First-principles data

Formula  Case  Theory  Remark  Result
the reaction cyclo[CH(SiCl)CHCHCHCH]* → (Cp)* + SiCl* on Si-terminated NbSi2(10-12)  -  harmonic transition-state theory on r2SCAN+rVV10//rev-vdW-DF2  the same calculation in rev-vdW-DF2 missed its lab check on barriers; the barrier may be too low, as DFT didn't follow the whole path  log10 of the forward rate constant in s⁻¹ at 200 °C 8.1; log10 of the forward rate constant in s⁻¹ at 300 °C 9.2; log10 of the forward rate constant in s⁻¹ at 400 °C 9.9; log₁₀(k_−1/s⁻¹), reverse step, per site with θ = 1 for each reacting adsorbate, T = 300 °C 4.2
surface reaction IrH(CO)$_{3}$(ads) + H(ads) → Ir(CO)$_{3}$(ads) + H$_{2}$(ads) on Ir(111)  -  harmonic transition-state theory on optB88-vdW//rev-vdW-DF2  the same calculation in rev-vdW-DF2 missed its lab check on barriers; a lower path, on which other bonds change too, may exist  log10 of the forward rate constant in s⁻¹ at 200 °C, per site at unit coverages 4.7; log10 of the forward rate constant in s⁻¹ at 300 °C, per site at unit coverages 6.4; log10 of the forward rate constant in s⁻¹ at 400 °C, per site at unit coverages 7.6; log₁₀(k_−1/s⁻¹), reverse step, per site with θ = 1 for each reacting adsorbate, T = 300 °C 8.7
*Mo(OH)Cl$_{4}$ + *H → *MoCl$_{4}$ + *H$_{2}$O on MoSi$_{2}$(10$\bar{1}$1) (hexagonal, Si-terminated)  -  harmonic transition-state theory on r2SCAN+rVV10//rev-vdW-DF2  the same calculation in rev-vdW-DF2 missed its lab check on barriers; the surface itself rearranges; the saddle is only one stage's, and another may be higher; DFT didn't follow the whole path  log10 of the forward rate constant in s⁻¹ at 200 °C, per site at unit coverages -9.8; log10 of the forward rate constant in s⁻¹ at 300 °C, per site at unit coverages -5.8; log10 of the forward rate constant in s⁻¹ at 400 °C, per site at unit coverages -2.9; log₁₀(k_−1/s⁻¹), reverse step, per site with θ = 1 for each reacting adsorbate, T = 300 °C 5.5
dissociation of adsorbed Ta(NH)Cl$_{2}$ to adsorbed TaCl$_{2}$ and NH on N-terminated ε-TaN(10$\bar{1}$1)  -  harmonic transition-state theory on rev-vdW-DF2  this method missed its lab check on barriers; the saddle has no imaginary mode on a rigid slab; the barrier may be far too high, as the path may not begin at the reactant's lowest pose  log10 of the forward rate constant in s⁻¹ at 200 °C 2.7; log10 of the forward rate constant in s⁻¹ at 300 °C 4.4; log10 of the forward rate constant in s⁻¹ at 400 °C 5.6; log₁₀(k_−1/s⁻¹), reverse step, per site with θ = 1 for each reacting adsorbate, T = 300 °C 8.0
the reaction AlH3Cl* → AlH3* + Cl* on Mo(110)  -  harmonic transition-state theory on r2SCAN+rVV10//rev-vdW-DF2  the same calculation in rev-vdW-DF2 missed its lab check on barriers; a bond is so stretched that an adsorbate may be little more than its pieces  log10 of the forward rate constant in s⁻¹ at 200 °C 8.7; log10 of the forward rate constant in s⁻¹ at 300 °C 9.3; log10 of the forward rate constant in s⁻¹ at 400 °C 9.7
the reaction CH2CO* → CH2* + CO* on Si-terminated MnP-type RhSi(011) (axes b < a < c)  -  harmonic transition-state theory on RPBE//rev-vdW-DF2  -  log10 of the forward rate constant in s⁻¹ at 200 °C 6.4; log10 of the forward rate constant in s⁻¹ at 300 °C 7.7; log10 of the forward rate constant in s⁻¹ at 400 °C 8.7; log₁₀(k_−1/s⁻¹), reverse step, per site with θ = 1 for each reacting adsorbate, T = 300 °C 7.7; common logarithm of the reaction probability per molecule striking the surface from the gas at 300 °C -3.5
the reaction Al(CH3CH(CH2)CH3)3* + TiCl4* → Al(CH3CH(CH2)CH3)3Cl* + TiCl3* on Al-terminated Al3Ti(110)  -  harmonic transition-state theory on rev-vdW-DF2  this method missed its lab check on barriers; the saddle is only one stage's, and another may be higher; DFT didn't follow the whole path  log10 of the forward rate constant in s⁻¹ at 200 °C, per site at unit coverages -0.3; log10 of the forward rate constant in s⁻¹ at 300 °C, per site at unit coverages 2.2; log10 of the forward rate constant in s⁻¹ at 400 °C, per site at unit coverages 4.0; log₁₀(k_−1/s⁻¹), reverse step, per site with θ = 1 for each reacting adsorbate, T = 300 °C 3.5
the reaction Ru(Me-amd)2(CO)2* + O* → Ru(Me-amd)(CO)2* + CH3NC(CH3)(O)NCH3* on Ru(10-11)  Me-amd: N,N'-dimethylacetamidinate  harmonic transition-state theory on optB88-vdW//rev-vdW-DF2  the same calculation in rev-vdW-DF2 missed its lab check on barriers; the saddle is only one stage's, and another may be higher; DFT didn't follow the whole path  log10 of the forward rate constant in s⁻¹ at 200 °C, per site at unit coverages -7.1; log10 of the forward rate constant in s⁻¹ at 300 °C, per site at unit coverages -3.7; log10 of the forward rate constant in s⁻¹ at 400 °C, per site at unit coverages -1.4; log₁₀(k_−1/s⁻¹), reverse step, per site with θ = 1 for each reacting adsorbate, T = 300 °C -2.7
dissociation of adsorbed PO into adsorbed O and P on Al/Ir-terminated IrAl(110)  -  harmonic transition-state theory on RPBE//rev-vdW-DF2  -  log10 of the forward rate constant in s⁻¹ at 200 °C 5.5; log10 of the forward rate constant in s⁻¹ at 300 °C 6.8; log10 of the forward rate constant in s⁻¹ at 400 °C 7.8; log₁₀(k_−1/s⁻¹), reverse step, per site with θ = 1 for each reacting adsorbate, T = 300 °C 7.4
adsorbed TaI$_{2}$ + adsorbed H → adsorbed TaI + adsorbed HI on Si-terminated TaSi$_{2}$(10$\bar{1}$2)  -  harmonic transition-state theory on optB88-vdW//rev-vdW-DF2  the same calculation in rev-vdW-DF2 missed its lab check on barriers; the surface itself rearranges  log10 of the forward rate constant in s⁻¹ at 200 °C, per site at unit coverages -2.9; log10 of the forward rate constant in s⁻¹ at 300 °C, per site at unit coverages -0.1; log10 of the forward rate constant in s⁻¹ at 400 °C, per site at unit coverages 2.0
the reaction cyclo[C(CCO)CCHCHCH]* → cyclo[C(C)CCHCHCH]* + CO* on Rh(211)  -  harmonic transition-state theory on r2SCAN+rVV10//rev-vdW-DF2  the same calculation in rev-vdW-DF2 missed its lab check on barriers; the slab's lower magnetic state isn't used  log10 of the forward rate constant in s⁻¹ at 200 °C 9.4; log10 of the forward rate constant in s⁻¹ at 300 °C 10.0; log10 of the forward rate constant in s⁻¹ at 400 °C 10.5; log₁₀(k_−1/s⁻¹), reverse step, per site with θ = 1 for each reacting adsorbate, T = 300 °C 2.8
elementary step Al(C$_{2}$H$_{5}$)$_{2}$* + ScBr$_{3}$* → Al(C$_{2}$H$_{5}$)$_{2}$Br* + ScBr$_{2}$* on Al/Sc-terminated Al$_{3}$Sc(111)  -  harmonic transition-state theory on r2SCAN+rVV10//rev-vdW-DF2  the same calculation in rev-vdW-DF2 missed its lab check on barriers  log10 of the forward rate constant in s⁻¹ at 200 °C, per site at unit coverages -1.6; log10 of the forward rate constant in s⁻¹ at 300 °C, per site at unit coverages 0.9; log10 of the forward rate constant in s⁻¹ at 400 °C, per site at unit coverages 2.6; log₁₀(k_−1/s⁻¹), reverse step, per site with θ = 1 for each reacting adsorbate, T = 300 °C 8.2
splitting of surface-bound C$_{2}$H$_{5}$ into surface-bound CH$_{3}$ and CH$_{2}$ on the Si-terminated (210) face of TiSi (b shortest, a longest)  -  harmonic transition-state theory on rev-vdW-DF2  this method missed its lab check on barriers  log10 of the forward rate constant in s⁻¹ at 200 °C -1.1; log10 of the forward rate constant in s⁻¹ at 300 °C 1.4; log10 of the forward rate constant in s⁻¹ at 400 °C 3.1; log₁₀(k_−1/s⁻¹), reverse step, per site with θ = 1 for each reacting adsorbate, T = 300 °C 0.7
the reaction Al(N(CH3)2)2Cl* → Al(N(CH3)2)2* + Cl* on Al/Ni-terminated NiAl(110)  -  harmonic transition-state theory on r2SCAN+rVV10//rev-vdW-DF2  the same calculation in rev-vdW-DF2 missed its lab check on barriers; the saddle has no imaginary mode on a rigid slab  log10 of the forward rate constant in s⁻¹ at 200 °C 5.4; log10 of the forward rate constant in s⁻¹ at 300 °C 7.0; log10 of the forward rate constant in s⁻¹ at 400 °C 8.1; log₁₀(k_−1/s⁻¹), reverse step, per site with θ = 1 for each reacting adsorbate, T = 300 °C 11.6; common logarithm of the reaction probability per molecule striking the surface from the gas at 300 °C 0.0
the reaction CH3CH2CHC* → CH3CHCHC* + H* on Ni/Si-terminated NiSi(010) (axes b < a < c)  -  harmonic transition-state theory on optB88-vdW//rev-vdW-DF2  the same calculation in rev-vdW-DF2 missed its lab check on barriers  log10 of the forward rate constant in s⁻¹ at 200 °C 6.4; log10 of the forward rate constant in s⁻¹ at 300 °C 7.6; log10 of the forward rate constant in s⁻¹ at 400 °C 8.5; log₁₀(k_−1/s⁻¹), reverse step, per site with θ = 1 for each reacting adsorbate, T = 300 °C 5.4
the reaction SiClN(C(CH3)(NCH3))(CH3)* → Me-amd* + SiCl* on Sc/Si-terminated ScSi(010) (axes c < a < b)  Me-amd: N,N'-dimethylacetamidinate  harmonic transition-state theory on r2SCAN+rVV10//rev-vdW-DF2  the same calculation in rev-vdW-DF2 missed its lab check on barriers; the program warned about an electronic state; the barrier may be far too high, as the path may not begin at the reactant's lowest pose; no saddle was found on the path; further bonds break past the saddle  log10 of the forward rate constant in s⁻¹ at 200 °C 5.9; log10 of the forward rate constant in s⁻¹ at 300 °C 7.3; log10 of the forward rate constant in s⁻¹ at 400 °C 8.3
surface reaction SiCl₂CH₂CHCH₂* → SiClCH₂CHCH₂* + Cl* on the Si-terminated IrSi(011) surface (axes b < a < c)  -  harmonic transition-state theory on r2SCAN+rVV10//rev-vdW-DF2  the same calculation in rev-vdW-DF2 missed its lab check on barriers; no saddle was found on the path  log10 of the forward rate constant in s⁻¹ at 200 °C 13.0; log10 of the forward rate constant in s⁻¹ at 300 °C 13.1; log10 of the forward rate constant in s⁻¹ at 400 °C 13.1; log₁₀(k_−1/s⁻¹), reverse step, per site with θ = 1 for each reacting adsorbate, T = 300 °C 6.7
CH$_{2}$C(CH)NH$_{2}$* → CH$_{2}$C(C)NH$_{2}$* + H* on the Mo/N-terminated β-Mo$_{2}$N(001) surface  -  harmonic transition-state theory on optB88-vdW//rev-vdW-DF2  the same calculation in rev-vdW-DF2 missed its lab check on barriers; the program warned about an electronic state  log10 of the forward rate constant in s⁻¹ at 200 °C 9.8; log10 of the forward rate constant in s⁻¹ at 300 °C 10.4; log10 of the forward rate constant in s⁻¹ at 400 °C 10.8; log₁₀(k_−1/s⁻¹), reverse step, per site with θ = 1 for each reacting adsorbate, T = 300 °C 9.1
surface reaction (CH$_{3}$)$_{3}$CN(ads) + O(ads) → CH$_{3}$C(CH$_{2}$)(CH$_{3}$)N(ads) + OH(ads) on W(110)  -  harmonic transition-state theory on rev-vdW-DF2  this method missed its lab check on barriers  log10 of the forward rate constant in s⁻¹ at 200 °C, per site at unit coverages -3.7; log10 of the forward rate constant in s⁻¹ at 300 °C, per site at unit coverages -0.9; log10 of the forward rate constant in s⁻¹ at 400 °C, per site at unit coverages 1.0; log₁₀(k_−1/s⁻¹), reverse step, per site with θ = 1 for each reacting adsorbate, T = 300 °C 7.8
Cu(C$_{2}$H$_{5}$)_ads → Cu(C$_{2}$H$_{4}$)_ads + H_ads on aluminum-terminated theta-phase CuAl$_{2}$(001)  -  harmonic transition-state theory on RPBE//rev-vdW-DF2  the barrier may be too low, as DFT didn't follow the whole path  log10 of the forward rate constant in s⁻¹ at 200 °C 3.2; log10 of the forward rate constant in s⁻¹ at 300 °C 4.8; log10 of the forward rate constant in s⁻¹ at 400 °C 5.9; log₁₀(k_−1/s⁻¹), reverse step, per site with θ = 1 for each reacting adsorbate, T = 300 °C 7.2
loss of one H atom from adsorbed CH$_{3}$C(C)CH$_{2}$ to the surface, forming CH$_{3}$C(C)CH* and H*, on Al-terminated RuAl(100)  -  harmonic transition-state theory on rev-vdW-DF2  this method missed its lab check on barriers  log10 of the forward rate constant in s⁻¹ at 200 °C 1.1; log10 of the forward rate constant in s⁻¹ at 300 °C 3.2; log10 of the forward rate constant in s⁻¹ at 400 °C 4.7; log₁₀(k_−1/s⁻¹), reverse step, per site with θ = 1 for each reacting adsorbate, T = 300 °C 6.0
NH$_{3}$(ads) → NH$_{2}$(ads) + H(ads) on the Co(0001) surface  -  harmonic transition-state theory on r2SCAN+rVV10//rev-vdW-DF2  the same calculation in rev-vdW-DF2 missed its lab check on barriers  log10 of the forward rate constant in s⁻¹ at 200 °C 2.2; log10 of the forward rate constant in s⁻¹ at 300 °C 4.0; log10 of the forward rate constant in s⁻¹ at 400 °C 5.3; log₁₀(k_−1/s⁻¹), reverse step, per site with θ = 1 for each reacting adsorbate, T = 300 °C 1.9; common logarithm of the reaction probability per molecule striking the surface from the gas at 300 °C -3.6
decomposition of surface-bound COOH to CO* and OH* on Ru/Si-terminated CsCl-type RuSi (110)  -  harmonic transition-state theory on r2SCAN+rVV10//rev-vdW-DF2  the same calculation in rev-vdW-DF2 missed its lab check on barriers  log10 of the forward rate constant in s⁻¹ at 200 °C 10.4; log10 of the forward rate constant in s⁻¹ at 300 °C 11.0; log10 of the forward rate constant in s⁻¹ at 400 °C 11.5; log₁₀(k_−1/s⁻¹), reverse step, per site with θ = 1 for each reacting adsorbate, T = 300 °C 0.8
decomposition of surface-bound CH to atomic C and H on the silicon-terminated (111) facet of NiSi$_{2}$  -  harmonic transition-state theory on rev-vdW-DF2  this method missed its lab check on barriers  log10 of the forward rate constant in s⁻¹ at 200 °C -3.6; log10 of the forward rate constant in s⁻¹ at 300 °C -0.7; log10 of the forward rate constant in s⁻¹ at 400 °C 1.5; log₁₀(k_−1/s⁻¹), reverse step, per site with θ = 1 for each reacting adsorbate, T = 300 °C 7.5